At the r²SCAN+rVV10 level, the reaction O-H* + Fe(iPr-amd)2 → O-Fe(iPr-amd)* + HiPr-amd (first ligand exchange; iPr-amd = N,N'-diisopropylacetamidinato) on hydroxylated m-HfO2(-111) (2.3 terminal OH nm⁻², 2.3 bridging OH nm⁻²) (in-plane supercell area 1.31 nm²) (remark: not checked against measurements) shows a reactant adsorption energy (negative if bound) of -1.93 eV, an E_rxn (separated products vs. separated reactants) of -1.03 eV, an energy change from the separated reactants to the separated products, at the energetically preferred site found of -1.37 eV, an energy of the adsorbed products relative to the separated reactants, before desorption of -2.33 eV and a product desorption energy of 1.30 eV.
According to RPBE//r²SCAN+rVV10, the etch step (*Si)3SiBr + HF(g) → (*Si)2SiBrF + *SiH (HF breaking the Si-Si back bond) on Br-covered Si(111) with one adatom bound to each topmost Si (A_cell = 1.15 nm²) (remark: not checked against measurements) has an E_ads of the reactant (negative if bound) of -0.01 eV and a reaction energy from separated reactants to product at the most favorable site found of 1.19 eV.
At the HSE06-D3(BJ)//r²SCAN+rVV10 level, the ligand transfer F* + HI → I* + HF, which hands I to a top Al atom (originally bonded to 5 F) on α-AlF3(11-20) surface (1.39 nm² slab cell) (remark: not checked against measurements) shows a reactant adsorption energy before reaction (negative means binding) of -0.62 eV, a reaction energy at infinite separation of both reactants and products of 0.18 eV, a ΔE from separated reactants to adsorbed products, prior to desorption of -0.74 eV and an E_des of the gaseous product of 0.91 eV.
According to HSE06-D3(BJ)//r²SCAN+rVV10, the reaction N-Ga(NMe2)2* + NH3 → N-Ga(NH2)(NMe2)* + HNMe2 (co-reactant's ligand exchange; following N-H* + Ga(NMe2)3 → N-Ga(NMe2)2* + HNMe2; the grafted Ga is bonded to one NH and one NH2 of the surface) on GaN(10-10), with one NH2 on each top Ga and one H on each top N (0.99 nm² cell) (remark: not checked against measurements) has an E_ads before reaction (negative = bound) of -0.65 eV, an energy of reaction ΔE_r (reactants and products both separated) of 0.81 eV, an E_rxn at the preferred site among those considered (non-interacting reactants to non-interacting products) of -0.04 eV, a reaction energy ΔE_r before product desorption, referenced to the separated reactants of -0.16 eV and a gaseous product desorption energy of 0.97 eV.
At the RPBE//r²SCAN+rVV10 level, the etch step (*Si)3CH + Br(g) → (*Si)3C• + HBr(g) (Br• taking H) on 4H-polytype SiC(000-1) with one H atom bonded to each outermost C (0.98 nm² slab cell) (remark: not checked against measurements; on the hexagonally stacked one of this polytype's two terraces; the gas has taken charge in one state, which semilocal DFT tends to put too low; without the halogen atom's spin-orbit coupling) shows a reactant adsorption energy before reaction (negative means binding) of -0.77 eV.
According to rev-vdW-DF2//r²SCAN+rVV10, the reaction O-In(acac)2* + H2O → O-In(OH)(acac)* + Hacac (co-reactant's ligand exchange; following O-H* + In(acac)3 → O-In(acac)2* + Hacac; the grafted In is bonded to one O and one OH of the surface) on α-cristobalite SiO2(101) surface with 4.9 single silanol groups/nm² (A_cell = 1.63 nm²) (remark: not checked against measurements) has an E_ads before reaction (negative = bound) of -0.86 eV, an energy of reaction ΔE_r (reactants and products both separated) of 1.25 eV, an E_rxn at the preferred site among those considered (non-interacting reactants to non-interacting products) of 0.82 eV, a reaction energy ΔE_r before product desorption, referenced to the separated reactants of 0.08 eV and a gaseous product desorption energy of 1.17 eV.
At the r²SCAN+rVV10 level, the etch step (*N)2Si(OH)2 + HF(g) → (*N)SiF(OH)2 + *NH (HF breaking the Si-N back bond; once the site has reacted with 1 H2O; the site also has a dative bond to *NH2) on NH2/NH-terminated β-Si3N4(0001) (6.0 NH2/nm², 6.0 NH/nm²) (A_cell = 1.50 nm²) (remark: not checked against measurements) shows an E_ads of the reactant (negative if bound) of -0.86 eV.
According to RPBE//r²SCAN+rVV10, the reaction B2H6 → H* + B2H5* (dissociative adsorption) on clean Co(0001) (in-plane supercell area 0.84 nm²) (remark: not checked against measurements) has a reactant adsorption energy (negative if bound) of -0.15 eV and a reaction energy with the separated reactants as the zero of energy, to the product of -0.59 eV.